Computed values

[Hartree-Fock] Na2CdBr4 in Cmmm, no. 65, -1.5% axial strain in the [001] direction: calculated energy band gap = 11.12 eV
[optB88-vdW] BaAu2Bi4 in Cmmm, no. 65: calculated energy band gap = 0.00 eV